Simulation summary

r2SCAN gives a thin (10-10)-oriented layer of Ti2Rh3Cu intermetallic (thickness ≈ 7 Å, indexed as {211} in the underlying cubic cell, Mn substituted for the outermost Cu) a vacuum work function of 3.94 eV.